First-principles data

trigonal MoS2Se6Sn3 (space group P3m1)
functional: rSCAN
density of states within about 0.4 eV of the Fermi level: 0.330 states/eV per atom

monoclinic CGePb2 (space group Cm)
functional: DFT-PBEsol
density of states within about 0.4 eV of the Fermi level: 0.342 states/eV per atom

tetragonal AlMg (space group P4/mmm)
functional: AM05
density of states within about 0.4 eV of the Fermi level: 0.396 states/eV per atom

hexagonal AsClCu2 (space group P-6m2), at 2 GPa
functional: DFT (LDA)
density of states within about 0.4 eV of the Fermi level: 0.278 states/eV per atom